Q: What does B2GP-PLYP-D3(BJ)//ωB97X-D3(BJ) give for the gas-phase dissociation Ir(CO) → Ir + CO (remark: not checked against measurements)?
A: The D_0 is 2.92 eV.

Q: What does r2SCAN-D4//PBE0-D3(BJ) give for the gas-phase reaction BCl2(OMe) → BCl2 + OMe (remark: not checked against measurements)?
A: The bond-breaking enthalpy at 298 K is 528.4 kJ mol⁻¹.